Crystal; Space group; Functional; Formation energy referenced to the I4/mmm phases of Sr₂TeH₂ and Sr₂SeH₂ [meV atom⁻¹]
monoclinic Sr₈Te₃SeH₈; C2/m; r²SCAN; 6.299
Sr4TeSeH4; P2/m; PET-OMat-S (machine-learned potential); 10.47